Simulation summary

Bi2Te2Se (space group R-3m, no. 166), 2D sheet, 1 layer | HSE06@PBE | electron affinity 4.3 eV
ZnGa2S4, 2D sheet | DFT-PBEsol | electron affinity 4.0 eV